Calculated properties

Task: estimate the PET-MAD-S 1.6 (machine-learned potential) result for a (110)-oriented surface of Heusler SnAg2Li (9.3 Å film).
Answer: surface energy 0.6 J/m2

Q: What does PBE give for the (001) surface of β-MnO2 in P42/mnm (7.2 Å film) (remark: not the ground state)?
A: The surface energy is 1.8 J/m2.